First-principles data

Within DFT-PBEsol, the Σ9 (771)/(-5-57)[1-10] asymmetric tilt grain boundary in rock-salt MgO (remark: not checked against measurements) is found to have a GBE (grain boundary energy) of 2.500 J/m^2.